Computed values

B incorporated on the Al sublattice adjacent to Ca incorporated on the Al sublattice in wurtzite aluminum nitride (P6_3mc) (charge 0, spin 1/2, about Cs symmetry) was studied in DD-PBE0 on HSE06 geometries, where its sum of Al atomic spin populations equals 0.01 electrons, its sum of B atomic spin populations equals 0.00 electrons, its sum of Ca atomic spin populations equals 0.00 electrons and its sum of N atomic spin populations equals 0.99 electrons. Ga on Al's site next to Zn on Al's site in alpha-Al2O3 (R-3c) (charge 0, spin 1/2, about C1 symmetry) was studied in PBEsol on HSE06 geometries (remark: HSE06, which gave the structure, may spread the hole too far), where its sum of Al atomic spin populations equals -0.01 electrons, its sum of Ga atomic spin populations equals 0.00 electrons, its sum of O atomic spin populations equals 0.91 electrons and its sum of Zn atomic spin populations equals 0.10 electrons.